Computed values

According to HSE06 on r2SCAN geometries, an O atom (bonded to 2 Ga and 1 Zn; 2.69 Å from the defect) at interstitial H (charge -1; as H on metal; nearest metals Ga at 1.6 Å, Zn at 2.0 Å, Ga at 2.8 Å, In at 3.0 Å and Ga at 3.3 Å) in non-crystalline InGaZnO4 (remark: such values missed their lab check; a learned potential made the glass; usually not the lowest form at this charge; includes a lasting rearrangement of the glass) has a ¹⁷O quadrupolar coupling constant C_Q of 5.48 MHz.